DFT results

With GGA-PBEsol, we obtain for Sr2HfZrO6 (P4/mmm) (on the lattice of Sr2HfTiO6) a theoretical band gap E_g of 3.58 eV.
Calculations on Li6SiWTe8 (P-42m) (-1.6% biaxial strain in the (001) plane) with r²SCAN+rVV10 yield a theoretical band gap E_g of 0.00 eV.